## Al8Mn4Tb in I4/mmm, (001) facet
r²SCAN results
E_surf: 1.72 J/m²

## ordered Mg0.125Cd0.875O in P3m1
r²SCAN results
net spin moment: 0.00 μ_B/atom

## ScAs3S6 in R-3, (11-20) surface
r²SCAN+rVV10 results
E_vac − E_VBM: 6.11 eV

## LuGe2 in Cmcm, (130) surface
r²SCAN results
E_surf: 1.06 J/m²

## Pd5InP in P4/mmm, (112) surface
r²SCAN results
E_surf: 1.37 J/m²

## GeIn2Te in I-42d
HSE results
theoretical minimum direct energy gap: 0.39 eV
crystal density: 5.45 g/cc
energy relative to competing phases: 10 meV atom⁻¹

## O4PbZr in P2/c, temperature: 300, grain: 20
r²SCAN results
lattice thermal conductivity along the c axis at 300 K (BTE, r2SCAN): 9.98 W m⁻¹ K⁻¹

## Ir2NiTi in P4/mmm
Ziman's formula (on r²SCAN's electron-phonon coupling, with PBEsol's spin-orbit correction) results
(1/ρ)(dρ/dT) of the phonon-limited resistivity at 300 K in r2SCAN with any SOC correction: 0.368 % per K

## CaCuGe2O6 in C2/c
r²SCAN+U with independent particles and r²SCAN+U's gap results
polarization anisotropy of the absorption onset: 0.06 eV
electronic contribution to the relative permittivity at the independent-particle level: 3.71
absorption coefficient at 589 nm: 0.00 per μm
photovoltaic efficiency limit for an absorber thickness of 30 nm: 1.86 %

## Ga2OY4 in P21/m
GGA-PBEsol results
volume: 23.6 Å³/atom

## NiAs-type ScTe in P63/mmc
r²SCAN, intrinsic part, bands filled at 300 K results
r2SCAN spin Hall conductivity with spin polarization parallel to the spin current: 2 ħ/e S/cm
spin Hall conductivity σSH from the r2SCAN meta-GGA: -33 ħ/e S/cm

## Au4Cs3 in Immm
r²SCAN results
net spin moment: 0.00 μ_B/atom

## F5Hg5O2 in P-1
r²SCAN+rVV10 results
enthalpy of formation: -1.17 eV atom⁻¹

## NiO6V2 in C2/c
r²SCAN+U results
theoretical Eg: 2.88 eV

## CeHf3O8 in P-1
r²SCAN results
enthalpy of formation: -3.72 eV atom⁻¹

## Ba2GaNPb in P21/m
r²SCAN+rVV10 results
enthalpy of formation: -0.76 eV atom⁻¹

## CaV4O9 in P4/n
Meep, on r²SCAN+U with the gap of HSE06 results
WGP extinction ratio at 193 nm: 6.2 dB
wire grid polarizer transmission (193 nm): 53 %

## KSrVO4 in Pnma
r²SCAN+rVV10 results
theoretical Eg: 4.28 eV

## Ag2HgSnTe4 in I-42m
r²SCAN+rVV10 results
crystal density: 6.50 g/cc
energy relative to competing phases: 18 meV atom⁻¹
atomization energy per atom: 2.69 eV atom⁻¹

## tetragonal F4LiLu
r²SCAN, quasi-harmonic to first order results
mean linear thermal expansion coefficient at 300 K from r2SCAN: 12.2 ppm/K
average linear thermal expansion coefficient from 300 to 1000 K calculated with r2SCAN: 14.5 ppm/K
thermodynamic Gruneisen parameter γth at T = 300 K from the r2SCAN meta-GGA: 1.07
αV BT (300 K, r²SCAN): 3.22 MPa/K
r2SCAN lattice thermal expansion coefficient (1/a)(da/dT) at 300 K: 12.9 ppm/K
linear thermal expansion coefficient along the b axis at 300 K (r2SCAN): 12.9 ppm/K
expt.: linear thermal expansion coefficient 13.6 10⁻⁶/K (along a, 300 K), linear thermal expansion coefficient 13.6 10⁻⁶/K (in the basal plane)

## Mg2OSe in Pmmn
DD-r²SCANH with spin-orbit coupling results
Eg^dir − Eg (DD-r2SCANH): 0.03 eV

## KAgZrTe3 in P21/m
r²SCAN results
bulk elastic modulus: 25 GPa

## BeAl2SiN4 in Pc, temperature: 900, bands: hse06, carriers: holes, doping: 19
strained cells' stresses (r²SCAN+rVV10) results
P-wave modulus (AMSET input): 425 GPa

## AgInSe4Sn in I-4
HSE06 with spin-orbit coupling results
offset of the lowest direct bandgap above the fundamental bandgap (HSE06 hybrid functional with spin–orbit interaction): 0.00 eV
spin–orbit lowering of the HSE06 gap Eg: 0.12 eV